Q: What does HSE06@PBE give for HgZnS2 [P3m1] (+2.25% shear strain between [1-100] and [11-20])?
A: The theoretical bandgap is 1.22 eV.

Q: What does r²SCAN give for TiHfSr₂O₆ [Amm2] (relaxed from orthorhombic Amm2)?
A: The unit-cell parameter a is 7.951 angstrom, the unit-cell parameter b is 5.724 angstrom, the length of lattice vector c is 5.768 angstrom, the ρ_calc is 6.295 g/cm^3 and the average nearest-neighbor distance is 2.078 angstrom.

Task: estimate the AM05 result for AlGa₃In₄N₈ [Pm] ([001]–[010] shear strain: +1.5%).
Answer: electron effective mass 0.08 m₀

Task: estimate the PET-OMat-S (machine-learned potential) result for NbSSe [P6̄m2] (P6̄m2 configuration, 35% heteroatomic pairs) (remark: doubtful: it includes the strain energy of another functional's geometry).
Answer: ΔE_f -0.90 eV atom⁻¹

Task: estimate the TASK result for cubic ReK₂Br₆ (+2.4% (001) biaxial strain) (remark: not the ground state).
Answer: magnetic moment 0.33 μB/atom

Q: What does GGA-PBE give for CrNbS2O10 [P4]?
A: The highest spin moment of any atom is 2.336 Bohr magnetons.

Task: estimate the GGA-PBEsol result for delta-WN [P-6m2] (-1.5% biaxial strain in the (11-20) plane).
Answer: DOS within ~0.2 eV of E_F 0.477 states/eV per atom, average electron speed at the Fermi level 7.383 10⁵ m/s, strain energy 12.00 meV atom⁻¹ and mean in-plane stress (negative in compression) -12.90 GPa

Q: What does PBE+D3(BJ) give for AlBNAs [P6̄m2]?
A: The unit-cell parameter a is 3.253 angstrom, the length of lattice vector c is 6.509 angstrom, the ρ_calc is 3.527 g/cm^3 and the average nearest-neighbor distance is 1.878 angstrom.

Q: What does CHGNet 0.3.0 (machine-learned potential) give for AlGa₂P₃ [P3m1] (-1% (0001) biaxial strain)?
A: The strain energy is 1.320 meV atom⁻¹ and the mean in-plane stress (negative in compression) is -0.972 GPa.

Q: What does r²SCAN give for CrZrN₂ [P4/mmm]?
A: The magnetic moment is 0.77 μB/atom.

Q: What does GGA-PBEsol give for TiTa [Cmmm]?
A: The average volume per atom is 17.0 Å3/atom.

Q: What does optB88-vdW give for W4S3Se2Te3 [Pm] (+1.5% biaxial strain in the (001) plane)?
A: The strain energy is 6.274 meV atom⁻¹ and the mean in-plane stress (negative in compression) is 2.761 GPa.